DFT results

We ran PBEsol on CsRbSnI6 (space group #119) and found that its a-axis length is 8.163 angstrom, its unit-cell parameter c is 11.43 angstrom, its crystal density is 4.791 g/cm³ and its mean nearest-neighbor separation is 3.135 angstrom.
When CrN (space group #139) is calculated with PBE, the a-axis length is 2.931 angstrom, the unit-cell parameter c is 4.117 angstrom, the crystal density is 6.199 g/cm³ and the mean nearest-neighbor separation is 2.058 angstrom. Experimentally, CrN (NaCl type, Fm-3m) has a density of 6.1 g/cm³ (X-ray density, X-ray powder diffraction).
We ran PBEsol on ordered Ba0.5Sr0.5ZrO3 (space group #123) (-0.75% isotropic strain within the (001) plane) and found that its a-axis length is 4.126 angstrom, its unit-cell parameter c is 8.344 angstrom, its crystal density is 5.883 g/cm³, its mean nearest-neighbor separation is 2.236 angstrom, its shortest Sr–X distance (X in the first shell) is 2.894 angstrom and its longest center-to-vertex distance in the Sr coordination polyhedron is 2.918 angstrom.
When Pb2FeNbO6 (space group #25) (spin-unpolarized) is calculated with PBEsol, the a-axis length is 3.912 angstrom, the length of lattice vector b is 7.775 angstrom, the unit-cell parameter c is 3.966 angstrom, the crystal density is 9.074 g/cm³ and the mean nearest-neighbor separation is 2.032 angstrom. Experimentally, PbNb0.5Fe0.5O3 (alloy, rhombohedral perovskite, R3m) has a density of 8.47 g/cm³ (ceramic, 298 K, X-ray density, X-ray diffraction).
When LiTaO3 (space group R-3c) (+3% biaxial strain in the (0001) plane) is calculated with r2SCAN, the a-axis length is 5.343 angstrom, the unit-cell parameter c is 13.42 angstrom, the crystal density is 7.085 g/cm³, the mean nearest-neighbor separation is 2.012 angstrom, the shortest Ta–X distance (X in the first shell) is 1.996 angstrom and the longest center-to-vertex distance in the Ta coordination polyhedron is 1.996 angstrom. In the lab, unstrained LiTaO3 (trigonal (3m), R3c) shows a density of 7.46 g/cm³ (single crystal). In the lab, unstrained LiTaO3 (trigonal, R-3c) shows a = 5.22, c = 13.763 Å.
When cubic SrMoO3 (space group Pm-3m) is calculated with PBEsol, the a-axis length is 3.949 angstrom, the crystal density is 6.243 g/cm³ and the mean nearest-neighbor separation is 2.138 angstrom. Experiment gives it a = 3.976 Å (cubic perovskite) and a density of 6.12 g/cm³ (perovskite, from unit-cell volume).
We ran PBEsol on Fe6CoNi5 (space group P4/mmm) (+1% biaxial strain in the (001) plane) and found that its a-axis length is 3.539 angstrom, its unit-cell parameter c is 10.40 angstrom, its crystal density is 8.760 g/cm³, its mean nearest-neighbor separation is 2.474 angstrom, its shortest Fe–X distance (X in the first shell) is 2.467 angstrom and its longest center-to-vertex distance in the Fe coordination polyhedron is 2.503 angstrom.
When rhombohedral Sb (space group R-3m) is calculated with PBE, the a-axis length is 4.376 angstrom, the unit-cell parameter c is 11.53 angstrom, the crystal density is 6.346 g/cm³ and the mean nearest-neighbor separation is 2.950 angstrom. Experimentally, it has a = 4.307, c = 11.273 Å (trigonal) and a density of 6.68 g/cm³ (alpha (grey), rhombohedral, 298 K).